Simulation summary

TiNbSi₂(010) slab (Cmmm), t_film = 4.5 Å by LDA (remark: doubtful: it includes the strain energy of another functional's geometry) → E_surf 1.43 J/m²
RhCuAl₄ (I422), neutral Al antisite on the Cu site, supercell size: 24 atoms, reference: pure elements by PBE → defect formation energy 0.48 eV
zinc-blende aluminum arsenide(110) slab (F4̄3m), t_film = 8.0 Å by MS2 → E_surf 0.88 J/m²
TaMoS₄ (P6̄m2), P dopant on a S site (next to 3 Mo), substitution level 1/36 by r²SCAN → electronic density of states near the Fermi level (within about 0.4 eV) 0.365 states/eV per atom
tetragonal PTO (P4mm), In dopant on a Pb site, 25% In substitution by RPBE+U → total spin magnetic moment of the cell 1 Bohr magnetons, highest spin moment of any atom 0.407 Bohr magnetons
InAl₂GaAs₃Sb(010) slab (Cm), t_film = 8.3 Å by PBEsol → E_surf 0.63 J/m²
LiNiSSe(112̄0) slab (P3m1), t_film = 6.9 Å by PBE → work function Φ 4.95 eV
W₂SSe₂Te (P3m1), P dopant on a Se site (site 1 of 2), substitution level 1/8 by rev-vdW-DF2 → theoretical largest energy gap near the Fermi level 0.240 eV, theoretical energy separation between the highest filled and lowest empty states 0.000 eV
zinc-blende gallium antimonide(110) slab (F4̄3m), t_film = 4.4 Å by rev-vdW-DF2 → E_vac − E_CBM 4.07 eV; vs lab value: electron affinity = 4.06 eV (single crystal, (110) face, photoelectric threshold minus gap)
Ti2FeNi3O8 (C2/m) by CHGNet 0.3.0 (machine-learned potential) → V/N 11.0 Å³/atom
Ge₂Sb₂Se₂Te₃ (Cm) by PBEsol → V/N 28.2 Å³/atom
LuTaO4 (P2/c) by PBE → Lu–neighbour distance averaged over the 8 closest atoms 2.454 Å